Computed values

At the LAK on r2SCAN geometries level, a Ga atom (bonded to 4 O; 3.85 Å from the defect) at interstitial H (charge -1; as H on metal; nearest metals Ga at 1.6 Å, Ga at 2.3 Å, Ga at 2.8 Å, Ga at 2.9 Å and Zn at 3.0 Å) in amorphous Ga-Zn-O with Ga:Zn = 5:1 (remark: such values missed their lab check; a learned potential made the glass; usually not the lowest form at this charge) shows a ⁷¹Ga quadrupole coupling constant (C_Q) of 25.6 MHz. According to PBEsol, the (Sn(Zr)–Va(Zr)) defect complex in rock-salt NZr (in the most stable geometry along its diffusion pathway) (remark: a rival form or path lies close; not checked against measurements) has an Ω_rel of -0.8 Å3.